Calculated properties

The reaction [C4H7O]* + Ru(PhEt)(Et-chd) → [C4H7O]Ru(PhEt)* + Et-chd (Ru(PhEt)(Et-chd) = (1-ethyl-1,4-cyclohexadiene)(ethylbenzene)ruthenium) at a full inhibitor layer of butanal (bound by butanal → C4H7O* + ½ H2; 3.8 per nm²) on clean ruthenium (0001) surface (simulation cell cross-section 1.57 nm²) was studied in rev-vdW-DF2//r2SCAN+rVV10 (remark: not checked against measurements), where its reaction energy (from the separated reactants to the separated products) equals 1.21 eV.

The reaction MoOCl4 → MoOCl3* + Cl* at a full inhibitor layer of acetylacetone (enol) (bound by Hacac → C5H7O2* + ½ H2; 3.3 per nm²) on clean molybdenum (110) surface (simulation cell cross-section 1.54 nm²) was studied in optB88-vdW//r2SCAN+rVV10 (remark: not checked against measurements; a product has no bond to the surface, and might desorb), where its reaction energy (from the separated reactants to the adsorbed products) equals -1.50 eV.